Computed values

r2SCAN+rVV10 run on BiRuO5 [P-1] finished: ρ = 6.87 g/cm^3, formation energy with respect to competing phases = 115 meV atom⁻¹, cohesive energy Ec = 4.32 eV per atom, density of states at the Fermi level = 0.08 per eV per atom
r2SCAN+rVV10 run on indium aluminum hafnium oxide InAlHfO5 [#2] finished: mean atomic volume = 12 Å³/atom
r2SCAN+U run on CuMgMnGaO4 [#82] finished: mean atomic volume = 12 Å³/atom
r²SCAN run on Y3TcO7 [C2221] finished: maximum atomic magnetic moment μ_max = 1.02 μB, μ0M = 0.00 T, lowest energy among non-FM spin configurations, referenced to FM = -27 meV per magnetic atom
r²SCAN run on KCo3Ru4O12 [Im-3] finished: net spin moment = 0.0 μ_B/atom
r²SCAN run on CuBO2 [#122] finished: elastic shear modulus = 80 GPa, Young's modulus (Y) = 214 GPa
r²SCAN run on barium nickel telluride Ba3NiTe4 [#14] finished: ρ = 5.31 g/cm^3, formation energy with respect to competing phases = 26 meV atom⁻¹, cohesive energy Ec = 4.09 eV per atom
r2SCAN+D4 run on arsenic(III) selenide [#11] finished: heat of formation = -0.1 eV per atom; vs experiment: As2Se3 (rhomb): formation enthalpy = -102.5 kJ/mol (298 K)
PBEsol run on CaCeBiAuO6 [P2/m] finished: net spin moment = 0.0 μ_B/atom
r²SCAN run on barium chromium molybdenum telluride BaCrMoTe4 [#1] finished: mean atomic volume = 32 Å³/atom
r²SCAN run on ordered Ba0.4Ca0.6O [#166] finished: ρ = 4.77 g/cm^3, formation energy with respect to competing phases = 95 meV atom⁻¹, cohesive energy Ec = 5.39 eV per atom
r²SCAN run on Rh24SiB23 [#164] finished: heat of formation = -0.4 eV per atom
r²SCAN run on Ag2CrCO2F6 [#2], (0 0 1) facet, another cut finished: specific surface energy = 0.1 J m-2
r²SCAN run on potassium tantalum telluride KTa50Te10 [#87] finished: heat of formation = -0.1 eV per atom
G0W0 with spin-orbit coupling run on sodium bismuth oxide NaBiO2 [#15] finished: calculated bandgap energy = 2.5 eV
r²SCAN run on B2 AuZn [Pm-3m] finished: net spin moment = 0.0 μ_B/atom